formula, space group, case, theory, theoretical band gap [eV]
BaMgCu, "P4/nmm, No. 129", lattice fixed to that of BaMgAu, HSE06 hybrid DFT, 0.00
Ba₄SbICl₄, "Cm, No. 8", -, GLLB-SC, 3.37